LAK on r2SCAN geometries run on a-InGaZnO₄ (low density, 5.24 g/cc), O atom (bonded to 3 Ga; 3.21 Å from the defect) at interstitial H (charge +1; as a hydroxyl; nearest metals Ga at 2.3 Å, Zn at 2.5 Å, In at 2.6 Å, Ga at 2.8 Å and Zn at 3.4 Å) (remark: such values missed their lab check; a learned potential made the glass; includes a lasting rearrangement of the glass) finished: ¹⁷O NMR quadrupolar coupling parameter C_Q = 4.39 MHz